Simulation summary

With HSE06 hybrid DFT, we obtain for the nitrogen-hydrogen pair (N_O–H_i) in A-lanthana (charge -1, spin 1/2, on the O site with 6 La at a mean 2.73 Å, about C3v symmetry, nucleus: H with 1 N at 1.05 Å and 3 La at 2.38 Å, part of the defect and with the most spin) (remark: this charge is never the stable one) a ¹H principal hyperfine coupling constant (smallest in magnitude) of -10.2 MHz, a ¹H A-tensor principal component of second-largest magnitude of -10.2 MHz and a largest-magnitude principal value of the ¹H hyperfine tensor of 20.4 MHz.

With HSE06 hybrid DFT, we obtain for Mg on Al's site next to interstitial H in wurtzite AlN [P63mc] (charge +1, spin 1/2, about Cs symmetry, nucleus: H with 1 N at 1.03 Å, part of the defect, 4.31 Å from the atom with the most spin) a ¹H principal hyperfine coupling constant (smallest in magnitude) of -1.00 MHz, a ¹H A-tensor principal component of second-largest magnitude of 1.25 MHz and a largest-magnitude principal value of the ¹H hyperfine tensor of -1.39 MHz.